With ωB97X-D3(BJ), we obtain for the first-order saddle point on the gas-phase ligand-exchange pathway from GeH3Cl + BH3 to GeH4 + BH2Cl (singlet pathway) a B-Cl distance (forming bond) of 1.97 Å and a B-Cl Mayer bond order (forming bond) of 0.76.

Calculations on a free-standing 1.09 nm thick (112) film of NbP in I41md (10 atomic layers, unlike faces with the top one Nb-terminated, with 3.4 H atoms/nm² adsorbed in an ordered layer on the top face) with RPBE on rescaled r2SCAN geometries (remark: this method missed its lab check on elements' work functions) yield a work function (mean of the top and bottom faces) of 4.07 eV.

Calculations on the first intermediate in the aqueous cleavage of the Zr-O bond of Zr(OH)3-OZr(OH)3 (a cluster model of ZrO2) by HF2⁻ (no further explicit waters, etchant at 1 mol/L, a path on which the metal first binds the new group; at this point: with the bond whole and a new group other than water on the metal) with ωB97M-V/SMD//B3LYP-D4 yield a Zr-O Wiberg bond order (bond to the leaving group) of 0.88, an intrinsic atomic orbital charge on the central Zr of 1.80 e, an intrinsic atomic orbital charge on the leaving O of -0.85 e and a Zr-F Wiberg bond order (new bond) of 0.67.

With HSE06, we obtain for the yttrium-fluorine pair (Y_{Al}–F_{O}) in alpha-alumina in R-3c (charge 0, spin 1/2, about C1 symmetry, nucleus: O with 4 Al at 1.87 to 2.07 Å, 2.97 Å from the atom with the most spin) (remark: this charge is never the stable one) a net p spin on the atom (in its PAW sphere) of 0.020 electrons.

Calculations on the vapor-phase conversion of WH2F4 and AlH3 into WH3F3 and AlH2F by exchange of ligands with PBE0-D3(BJ)//ωB97X-D3(BJ) (remark: not checked against measurements; part of the path wasn't followed, so the barrier may be higher) yield a transition-state enthalpy at 298 K (relative to the separated reactants, singlet path) of -62.0 kJ/mol.

With rev-vdW-DF2, we obtain for the transition state for diffusion of F into the N-terminated ε-TaN(10-11) surface (1.2 F atoms/nm², between its most stable site on the surface and that up to 2.15 Å deep) (remark: the saddle leads to a state with a displaced host atom) a height of F above the clean surface's top atoms of -2.52 Å, a distance from F to the nearest Ta of 2.13 Å, a distance from F to the nearest N of 2.37 Å and a Bader charge of F of -0.78 e.

Calculations on Al on Ga's site next to Be on Ga's site in wurtzite GaN in P63mc (charge 0, spin 1/2, about Cs symmetry, nucleus: Be with 3 N at 1.71 Å, part of the defect, 2.68 Å from the atom with the most spin) with r2SCAN on HSE06 geometries yield an isotropic ⁹Be hyperfine coupling a of 1.44 MHz, an axial ⁹Be hyperfine coupling b (A∥ = a + 2b) of -0.45 MHz, a quadrupole coupling eQVzz/h of ⁹Be of 2.01 MHz and a net spin on the atom (in its Voronoi cell) of 0.002 electrons.

With r2SCAN on r2SCAN+rVV10 geometries, we obtain for a C atom (bonded to H and C, and to Si of the surface) of intact adsorbed dicobalt hexacarbonyl tert-butylacetylene on clean β-Si3N4(0001) surface (at a coverage of 0.67/nm²) (remark: the surface is metastable, as it has a lower form; partly dissociated, with a bond stretched by over 18%; at best metastable, as a reacted form is lower; a bond of the surface opens) a Bader charge of C (ground state) of -0.85 e, a Bader charge of C (with the core hole, counting its charge) of -1.60 e and an adsorbate's gain of Bader electrons with the core hole (which overstates the charge transfer) of 0.40.

With r2SCAN, we obtain for an O atom (bonded to 1 In and 2 Ga at 1.85 to 2.16 Å) in amorphous In-Ga-Zn-O (In:Ga:Zn = 1:4:1) (defect-free, melt-quenched sample 8) (remark: such values missed their lab check; a learned potential made the glass) a quadrupole coupling C_Q of ¹⁷O of 5.40 MHz and a field-gradient asymmetry η of 0.49.

With HSE06 on r2SCAN geometries, we obtain for an O atom (bonded to 1 Ga and 3 Zn; 3.09 Å from the defect) at an O vacancy (charge 0; the missing O was bonded to 2 Ga and 1 Zn; nearest metals Zn at 1.5 Å, Ga at 1.9 Å, Ga at 2.4 Å, Ga at 2.9 Å and Zn at 3.2 Å) in Ga-Zn-O in the amorphous phase (Ga:Zn at. ratio 1:2) (remark: such values missed their lab check; a learned potential made the glass; includes a lasting rearrangement of the glass) a quadrupole coupling C_Q of ¹⁷O of -2.47 MHz.

Calculations on the reaction Ru(C2H5)Cp(CO)2* → RuCp(CO)2* + C2H5* on Ru(10-15) precovered with 8.9 NH per nm² (slab cell with a surface area of 1.69 nm²) with r2SCAN+rVV10//rev-vdW-DF2 (remark: the same calculation in rev-vdW-DF2 missed its lab check on clean surfaces' barriers; it binds differently on the clean surface) yield an energy of the transition state less that on the clean surface, both relative to the gas of 2.53 eV.

Calculations on interstitial potassium in cadmoselite (cadmium selenide) (using elemental reference phases for the atomic chemical potentials) with HSE06 (remark: a lower state may be missing; not checked against measurements) yield a formation energy with Fermi level in mid gap of -0.76 eV, a most stable charge with Fermi level in mid gap of 1 e and a formation energy with Fermi level at valence band top (charge +1) of -1.55 eV.

Calculations on the reaction Si-O + NH3 → Si-NH2 + H-O of one molecule with one Si-O bond in amorphous Y2Si2O7 (at one 1.61 Å bond picked for a low transition state, with the attacked Si bonded to 4 O, and the leaving O to 1 Si and 2 Y at angles of 120° and 130° to the bond, in the product) with r2SCAN+rVV10 (remark: a learned potential made the glass; other bonds change too; the attacked bond doesn't fully break) yield a distance from the attacked Si to the leaving O of 1.76 Å, a distance from the attacked Si to the molecule's N of 1.88 Å, a distance from the molecule's N to the transferred H of 3.42 Å and a distance from the leaving O to the transferred H of 0.97 Å.

Calculations on the etch step *Al + *NH2 + HCl(g) → *Al-Cl + NH3(g) (HCl turning NH2 into NH3; once the site has reacted with 1 HCl) on AlN(10-10) with each surface Al terminated by one F and each surface N by one H (A_cell = 0.93 nm²) with RPBE//r2SCAN+rVV10 (remark: not checked against measurements; includes a rearrangement after desorption; includes the relief of any strain from the step before) yield a desorption energy of the gaseous product of -0.75 eV.

Calculations on a neutral O atom on As's site in (2×2) reconstruction of clean GaAs(111)A (in-plane supercell area 1.66 nm²) with r2SCAN+rVV10 yield a mean length of the O atom's bonds to the host (in the sixth atomic layer) of 1.98 Å.

With ωB97X-D3(BJ), we obtain for the gas-phase abstraction by CH3 from Ru(cymene)(chd), giving Ru(cyclo[C(CH(CH3)2)CHCHC(CH2)CHCH])(chd) and CH4 (chd: 1,3-cyclohexadiene, cymene: p-cymene) a Hirshfeld charge on the Ru in the first product of 0.33 e, a C-H distance (new bond in the second product) of 1.10 Å, a C-H Mayer bond order (new bond in the second product) of 1.00 and a Hirshfeld charge on the C in the second product of -0.17 e.

Calculations on Al on Zr's site next to Al on Zr's site in monoclinic ZrO2 in P21/c (charge -1, spin 1/2, about C1 symmetry, nucleus: Al with 6 O at 1.88 to 2.01 Å, part of the defect, 1.92 Å from the atom with the most spin) with HSE06 (remark: this charge is never the stable one; the isotropic part lacks core polarization) yield an isotropic ²⁷Al hyperfine coupling a of -21.1 MHz and an axial ²⁷Al hyperfine coupling b (A∥ = a + 2b) of 1.07 MHz.

Calculations on an O atom (bonded to 2 Ga and 1 Zn at 1.87 to 2.00 Å) in Ga-Zn-O in the amorphous phase (Ga:Zn at. ratio 2:1) (defect-free, melt-quenched sample 8) with r2SCAN (remark: such values missed their lab check; a learned potential made the glass) yield a quadrupole coupling C_Q of ¹⁷O of 2.73 MHz and a field-gradient asymmetry η of 0.63.

With rev-vdW-DF2//r2SCAN+rVV10, we obtain for the ligand transfer F* + SiBr4 → Br* + SiFBr3, which hands Br to a top Al atom (originally bonded to 5 F) on α-AlF3(01-12) (CN = 5 site) (1.92 nm² slab cell) (remark: not checked against measurements) an energy of the most strongly bound state found (relative to the separated reactants) of -0.95 eV.

With r2SCAN-D4//ωB97X-D3(BJ), we obtain for the gas-phase dissociative electron attachment e⁻ + La(OEt)3 → La(OEt)2⁻ + OEt (remark: not checked against measurements; a structure keeps a stray imaginary mode) a thermochemical threshold energy at 0 K of 3.88 eV.

Calculations on an In atom (bonded to 5 O; 2.22 Å from the defect) at an O vacancy (charge +2; the missing O was bonded to 3 In; nearest metals In at 2.2 Å, In at 2.3 Å, In at 2.4 Å, In at 3.1 Å and In at 3.2 Å) in non-crystalline In2O3 with r2SCAN (remark: not checked against measurements; a learned potential made the glass; without the cell's charged background, about 0.2 eV higher per unit of positive charge; with the core hole its sign may differ) yield an initial-state In 1s binding-energy shift (relative to its element's mean in the defect-free film) of 0.29 eV and an initial-state In 1s binding-energy shift (relative to the same atom without the defect) of 0.43 eV.

Calculations on a Ge dangling bond (Ge_3≡Ge•) with added F near the GeO2/Ge(001) interface (1.4 Å on the germanium side of interface no. 2) with HSE06 (remark: one site in one model; the site was built around H, so may be tight; a lower structure may be missing; not checked against measurements) yield a passivation reaction energy (negative if exothermic) exchanging atoms with F2 molecules (Fermi level at mid-gap of Ge) of -3.13 eV and a passivation reaction energy (negative if exothermic) from HF, releasing 1/2 H2 (Fermi level at mid-gap of Ge) of -0.22 eV.

With PBEsol, we obtain for fluorine atoms randomly occupying aluminum lattice sites in aluminum (Al) in Fm-3m (2.9 defects per 100 lattice sites) (remark: many defects may have changed form on relaxing) a typical distance from F to the nearest F of 4.55 Å, a typical distance from F to the nearest Al of 1.96 Å and a typical distance from Al to the nearest Al of 2.80 Å.

With HSE06, we obtain for tetragonal (P42/nmc) Hf0.5Zr0.5O2 co-doped with 6.25 at.% Y and 3.12 at.% W (cation basis) (stress-free, Zr15Hf14Y2WO64 SQS supercell, one configuration) (remark: the same calculation in r2SCAN+rVV10 missed its lab check) a mean static permittivity (at fixed strain) of 46.6, a lowest principal static permittivity (at fixed strain) of 21.4, a middle principal static permittivity (at fixed strain) of 50.7 and a highest principal static permittivity (at fixed strain) of 67.7.

Calculations on a Zn atom (bonded to 4 O; 2.84 Å from the defect) at interstitial H (charge -1; as H on metal; nearest metals Zn at 1.6 Å, In at 2.0 Å, In at 2.7 Å, Zn at 2.7 Å and Zn at 2.8 Å) in In-Zn-O in the amorphous phase (In:Zn at. ratio 1:1) with LAK on r2SCAN geometries (remark: such values missed their lab check; a learned potential made the glass; usually not the lowest form at this charge; includes a lasting rearrangement of the glass) yield a quadrupole coupling C_Q of ⁶⁷Zn of 23.0 MHz.

With RPBE//r2SCAN+rVV10, we obtain for the ligand transfer Cl* + H(Me2amd) → Me2amd* + HCl (Me2amd = N,N'-dimethylacetamidinate), which hands Me2amd to a top Hf atom (originally bonded to 4 O and 3 Cl) on Cl-terminated m-HfO2(-111) (9.2 Cl nm⁻²) (1.31 nm² slab cell) (remark: r2SCAN+rVV10 missed its lab check on barriers; a lower path may exist; a surface atom is also pulled from its site; includes the strain of a crowded layer; the saddle may be that of another motion) an activation barrier (from the adsorbed state) of 1.98 eV and a transition-state energy (relative to the separated reactants) of 2.32 eV.

Calculations on the reaction Ni(acac)2* → Ni(CH3C(O)CHC(CH2)O)(acac)* + H* on Ni/Si-terminated NiSi(010) (axes b < a < c) (acac: acetylacetonate) with optB88-vdW//rev-vdW-DF2 (remark: the same calculation in rev-vdW-DF2 missed its lab check; the barrier may be far too high, as the path may not begin at the reactant's lowest pose) yield an activation barrier from the adsorbed reactant of 1.02 eV and an energy of the transition state relative to the gas-phase reactant of -2.72 eV.

Calculations on an O atom (bonded to 3 Hf at 2.03 to 2.17 Å; 5.2 Å from the defect's centre; 1.1 Å into the amorphous HfO2 from the SiO2/HfO2 interface nearest the channel's upper face) at an O vacancy (charge 0; 0.1 Å into the amorphous SiO2 from the SiO2/HfO2 interface nearest the channel's upper face) in a stack of HfO2/SiO2 on Si(001) with HSE06 ΔSCF (remark: atoms' shifts narrowly missed their lab check; one small model of the interface; includes this model's interface dipole) yield a core-level O 1s binding-energy shift (relative to the mean line inside the amorphous SiO2 on the channel's upper face without the defect) of -1.51 eV.

With TASK on r2SCAN geometries, we obtain for 2H-CdS (P6₃mc) with Al substituting for 2.78% of the Cd, 5.5×10²⁰ cm⁻³ (regular array of uncharged dopant atoms, r2SCAN+rVV10-optimized cell of the undoped host, spin-orbit effects omitted) (remark: the same calculation in HSE06 missed its lab check) a calculated change in the band gap on doping (between the host-like band edges) of -0.045 eV.

With r2SCAN molecular dynamics, we obtain for a recoiling Mo atom in MoS2 (2H polytype, bonded to 6 S, 150-atom cell at 0 K, at r2SCAN+rVV10's lattice, kicked along [-1 0.5 0.5 0.29], 24° from pointing at a bonded neighbour, on a line that passes 1.0 Å from the S atom 2.2 Å ahead, one trajectory after a recoil of 20.6 eV) a distance of the struck atom from its site (at 67.62 fs) of 2.28 Å, a distance of the struck atom from its site (at 102.42 fs) of 2.75 Å, a distance of the struck atom from its site (at 152.73 fs) of 3.25 Å, a distance of the struck atom from its site (at 228.21 fs) of 3.51 Å, a distance of the struck atom from its site (at 339.54 fs) of 3.46 Å and a distance of the struck atom from its site (at 509.41 fs) of 3.06 Å.

With transition-state theory on RPBE with PBEsol's prefactor, we obtain for a single Hf adatom at an A step (with a square microfacet) of Pt(111) (remark: the same calculation in r2SCAN+rVV10 missed its lab check on barriers; the adatom is metastable, as it's lower once it enters or rearranges the surface; only a scale, as the barrier is under 3 kT) a rate per path of hopping on the terrace (400 °C) of 2.1e+11 s⁻¹.

Calculations on a Si vacancy near the interface of Al2O3 on 4H-SiC(0001) (1.4 Å into the 4H-SiC from interface 2, the C face, (000-1), of 4H-SiC against Al2O3, at a site bonded to 4 C) with r2SCAN (remark: one site in one model; a metastable level in HSE06; the defect moves or rebonds away from this site; the same calculation in HSE06 missed its lab check) yield a transition level above valence band of 4H-SiC (+1/0) of 2.23 eV.